First-principles data

[BEEF-vdW] BiMnO2(OH) (Cc, #9): volume = 14 Å³ per atom
[GGA-PBEsol] LiFeP (P4/nmm): volume = 13 Å³ per atom
[r²SCAN] ZnInGaTe4 (I-4, #82): volume = 32 Å³ per atom
[r²SCAN] ZrRuB (P-62m, #189): volume = 13 Å³ per atom